* amorphous In-Ga-Zn-O (In:Ga:Zn = 1:3:6), Ga atom (bonded to 4 O; 3.72 Å from the defect) at an O vacancy with one H 2.9 Å away (charge -1; as H on metal; the missing O was bonded to 1 Ga and 3 Zn; the metals nearest to the vacant site are Zn at 1.7 Å, Ga at 1.7 Å, Zn at 1.7 Å, Zn at 2.6 Å and Zn at 2.9 Å): r²SCAN (remark: not checked against measurements; a learned potential made the glass; metals trap two of the electrons, and in HSE06 such forms are almost never as stable as charge +1; without the cell's charged background, about 0.2 eV higher per unit of positive charge; with the core hole its sign may differ) Ga 1s binding energy shift without final-state effects, relative to the Ga average in the defect-free film -0.06 eV, initial-state Ga 1s core-level shift (CLS) from the same atom's binding energy in the pristine structure -0.15 eV
* substitutional Ga at the Σ7 (321)[-111] symmetric tilt grain boundary in fcc Al, 0.30 nm² of GB area per Ga atom, stretched perpendicular to the GB plane at 0 K, in-plane lattice parameters fixed, bicrystal of 52 sites, 4.9 Å minimum width, GBs 14 Å apart, strain measured from the undoped bicrystal length, tension taken as positive: PBEsol (remark: a rearranged structure's, as it has already given way in part) σ_n at ε = 15% 7.9 GPa, σ_n at ε = 18% 8.6 GPa, σ_n at ε = 21% 9.1 GPa, σ_n at ε = 21.75% 9.2 GPa, σ_n at ε = 24% 7.6 GPa, σ_n at ε = 27% 7.9 GPa